Si3N4, recoiling N atom, β-Si3N4 structure, on a threefold axis, bonded to 3 Si, 182-atom cell at 0 K, kicked along [-0.73 0.22 0.51 1], 40° from pointing at a bonded neighbour, on a line that passes 0.4 Å from the Si atom 4.3 Å ahead, one trajectory after a recoil of 32.6 eV by r2SCAN molecular dynamics => residual N vacancy count 1, residual Si vacancy count 0.00, number of surviving interstitials, off-site atoms and antisites 2, number of same-species replacements 1, final PKA distance d_final from its starting site 2.8 Å